DFT results

GGA-PBE run on CeCo2Si2 (I4/mmm) (remark: doubtful) finished: mean density of states in a window of roughly ±0.2 eV centred on EF = 1.177 states/eV per atom
GGA-PBEsol run on CoCuSn2 (P-3m1, trigonal), (10-10) face, 13.8 Å slab finished: mean density of states in a window of roughly ±0.2 eV centred on EF = 0.687 states/eV per atom
GGA-PBEsol run on CuO (P42/mmc), (101) surface, 7.6 Å film finished: mean density of states in a window of roughly ±0.2 eV centred on EF = 0.688 states/eV per atom
GGA-PBEsol run on Si5C2Ge3 (I-4m2, tetragonal), (100) face, 7.2 Å slab finished: mean density of states in a window of roughly ±0.2 eV centred on EF = 0.198 states/eV per atom
PBE+D3(BJ) run on TaSnSe4 (P2/m), sheet, 1 layer finished: mean density of states in a window of roughly ±0.2 eV centred on EF = 0.423 states/eV per atom
optB88-vdW run on NiFe (P-6m2, hexagonal), (11-20) face, 4.9 Å slab (remark: doubtful) finished: mean density of states in a window of roughly ±0.2 eV centred on EF = 1.000 states/eV per atom, spin polarisation near the Fermi level = -66.11 %
GGA-PBEsol run on RhCo, (001) thin film, t_film ≈ 8 Å, surface ∥ parent {10-11}_hex finished: mean density of states in a window of roughly ±0.2 eV centred on EF = 1.454 states/eV per atom, spin polarisation near the Fermi level = -32.41 %, largest on-site spin moment = 1.920 Bohr magnetons
PBE+D3(BJ) run on Ba2CuO3 (Immm), (001) surface, 19.4 Å film (remark: doubtful) finished: mean density of states in a window of roughly ±0.2 eV centred on EF = 0.112 states/eV per atom